DFT results

Ni4RuZn5 (space group Pmmm); r2SCAN; bulk modulus: 175 GPa
C5H9NO (space group P2_1/c); r²SCAN+rVV10; mean Bader basin volume (C): 8.0 Å³; mean Bader basin volume (H): 5.9 Å³; mean Bader basin volume (O): 17.2 Å³; mean Bader basin volume (N): 10.8 Å³
Ca4MgIn5 (space group P4/mmm); r2SCAN; unscreened plasma energy of free electrons: 5.81 eV; least unscreened plasma energy over polarisations: 4.93 eV; lowest plasmon: 11.36 eV; plasmonic quality −ε1/ε2 at 633 nm: 1.0; sunlight absorbed by an opaque piece: 29 %; daylight through a 10 nm film: 37 %
CaMg7Zn5 (space group Imm2); r2SCAN; permittivity at 633 nm (ε1): -25; permittivity at 633 nm (ε2): 22
BaCoGa6 (space group P4/mmm); r2SCAN; elastic constant (C11): 116 GPa; elastic constant (C12): 33.3 GPa; elastic constant (C13): 43.2 GPa; elastic constant (C33): 137 GPa; elastic constant (C44): 31.1 GPa; elastic constant (C66): 38.4 GPa
Zr3NiRhPdAl3 (space group P-6); r2SCAN; electrons per atom (filled shells, Pd 4d): 9.2; band centre from the Fermi level (filled shells, Pd 4d): -3.91 eV; electrons per atom (filled shells, Al 3p): 2.4; band centre from the Fermi level (filled shells, Al 3p): -2.83 eV
rubidium tetrachloromanganate(II) (space group I4/mmm); r²SCAN+U+rVV10; electron density of states mass: 6.6 m_e; effective density of conduction states at 300 K: 4.2e+20 per cm³; distance to the next conduction band of its spin: 0.01 eV; hole mass: 5.3 m_e; hole density of states mass: 4.5 m_e; effective density of valence states at 300 K: 2.4e+20 per cm³
CrRu5Ga4 (space group P4/mmm); r2SCAN; bulk modulus: 227 GPa
Rb2Sn2SbAs (space group P3m1); r²SCAN+rVV10 shifted to the HSE06 gap; refractive index at 589 nm (across c): 4.24; refractive index at 589 nm (along c): 3.00
Ba3La3MgTe8 (space group R-3m); r²SCAN+rVV10; quadrupole coupling size (La): 16.2 MHz; highest NQR line (La): 3.17 MHz; field gradient Vzz (Mg): -0.01 ×10²¹ V/m²
MgZrNi2Bi2 (space group I-42d); r2SCAN; electron density of states mass: 2.1 m_e; effective density of conduction states at 300 K: 7.4e+19 per cm³; distance to the next conduction band: 0.00 eV; hole mass: 0.34 m_e; hole density of states mass: 0.32 m_e; effective density of valence states at 300 K: 4.6e+18 per cm³
Ba2La2CoW2O12 (space group R-3m); r²SCAN+U; other spins edge below the valence band top: 0.33 eV; other spins edge above the conduction band bottom: 0.14 eV
Sr2LaInSe4 (space group P2/m); r²SCAN+rVV10; electrons per atom (filled shells, La 5d): 1.7; electrons per atom (filled shells, La 4f): 0.2; band centre from the valence band top (filled shells, La 4f): -2.67 eV; electrons per atom (filled shells, In 5s): 1.9; band centre from the valence band top (filled shells, In 5s): -3.18 eV; electrons per atom (filled shells, In 5p): 1.1
CrRh6Cu (space group P4/mmm); r2SCAN; shear modulus: 125 GPa; Young's modulus: 320 GPa; Poisson ratio: 0.28; density: 11.4 g/cm³; hydrostatic bulk modulus: 241 GPa; universal anisotropy index: 0.54
NaC2N3 (space group P2_1/c); r2SCAN; energy above hull: 37 meV/atom; cohesive energy: 5.32 eV/atom; density: 1.98 g/cm³
ScHf3Ga12 (space group P4mm); r2SCAN; volume: 16.8 Å³/atom